First-principles data

According to GGA-PBEsol, Mg-Ta co-doped wurtzite AlN with 16.7% Mg and 8.33% Ta on the cation sites ((0001) film at -2% biaxial strain, one quasi-random Al36Mg8Ta4N48 cell, uniform polarization reversal through the layered hexagonal structure) (remark: not checked against measurements) has a ΔEsw (switching barrier) of 438.2 meV per formula unit, an E_reversed − E_initial (dopants fixed in place) of 6.3 meV per formula unit and a half the switched polarization along c of 136.6 μC/cm².
At the GGA-PBEsol level, polar orthorhombic ZrO2 whose cation sites are 3.12% Al and 3.12% Y, with 1.56% of the O sites vacant to compensate (stress-free, one quasi-random Zr30AlYO63 cell, uniform polarization reversal with oxygen crossing the cation planes, through Pbcm) (remark: not checked against measurements) shows a ΔEsw (switching barrier) of 120.4 meV per formula unit, an E_reversed − E_initial (dopants fixed in place) of -0.2 meV per formula unit and a half the switched polarization along c of 69.6 μC/cm².
At the GGA-PBEsol level, O-deficient orthorhombic Pca2_1 HfO2 with uncompensated vacancies on 1.56% of the O sites (stress-free, Hf32O63 cell, uniform polarization reversal with oxygen crossing the cation planes, through Pbcm) (remark: not checked against measurements) shows a ΔEsw (switching barrier) of 158.8 meV per formula unit, an E_reversed − E_initial (dopants fixed in place) of 0.0 meV per formula unit and a half the switched polarization along c of 67.1 μC/cm².
According to r²SCAN+rVV10, the polar Pca2₁ phase of Hf0.5Zr0.5O2 with 6.25 cat.% Gd and compensating vacancies on 1.56% of O sites ((001) film at 0% biaxial strain, one quasi-random Hf15Zr15Gd2O63 cell, uniform polarization reversal through the tetragonal structure) (remark: not checked against measurements) has a ΔEsw (switching barrier) of 50.0 meV per formula unit, an E_reversed − E_initial (dopants fixed in place) of 21.7 meV per formula unit and a half the switched polarization along c of 48.5 μC/cm².
At the HSE06 on r²SCAN+rVV10 geometries level, the polar Pca2₁ phase of HfO2 with 9.38 cat.% Pb and compensating vacancies on 4.69% of O sites (stress-free, one quasi-random Hf29Pb3O61 cell, uniform polarization reversal with oxygen crossing the cation planes, through Pbcm) (remark: not checked against measurements) shows a ΔEsw (switching barrier) of 152.9 meV per formula unit.
At the HSE06 on r²SCAN+rVV10 geometries level, the polar Pca2₁ phase of Hf0.5Zr0.5O2 with 18.8 cat.% Fe and compensating vacancies on 4.69% of O sites (stress-free, one quasi-random Hf13Zr13Fe6O61 cell, lowest unconstrained path found for polarization reversal in 32 formula units) (remark: not checked against measurements; the path passes a structure below both polar states; the saddle is unconfirmed) shows a ΔEsw (switching barrier) of 15.2 meV per formula unit.
According to r²SCAN+rVV10, polar orthorhombic (Pca21) HfO2 with Gd on 12.5% of the cation sites and Nb on 12.5% of the cation sites (stress-free, one quasi-random Hf24Gd4Nb4O64 cell, lowest unconstrained path found for polarization reversal in 32 formula units) (remark: not checked against measurements) has a ΔEsw (switching barrier) of 28.1 meV per formula unit.
According to HSE06 on r²SCAN+rVV10 geometries, La-substituted wurtzite AlN (16.7% of all cation sites) with substitution limited to every second c-plane cation layer (stress-free, Al40La8N48 cell, lowest unconstrained path found for polarization reversal in 48 formula units) (remark: not checked against measurements) has a ΔEsw (switching barrier) of 55.8 meV per formula unit.